First-principles data

Formula & Method & Remark & Electron barrier height [eV] & Hole barrier height [eV] \\
\hline
Ta(100) contact to 1L-MoSi$_2$N$_4$ & r2SCAN+rVV10 with HSE06 band edges & the sheet didn't stay whole; this method failed a lab check: a barrier's change between two contacts, against spectra & -0.0242 & 2.40 \\
Al(110) [Fm$\bar{3}$m] deposited on Sb$_2$Se$_3$(100) [Pnma], lattice match 2 & r2SCAN+rVV10 with HSE06 band edges & this method failed a lab check: a barrier's change between two metals on one substrate & 0.168 & 1.17 \\
Fm-3m Ir(111) on P63mc InN(0001)A & r2SCAN+rVV10 with HSE06 band edges & this method failed a lab check: a barrier's change between two metals on one substrate & -0.282 & 0.966 \\
Cr(100) [Im$\bar{3}$m] deposited on AgLaOS(001) [P4/nmm] & r2SCAN+rVV10 with HSE06 band edges & this method failed a lab check: a barrier's change between two metals on one substrate & 1.02 & 1.37 \\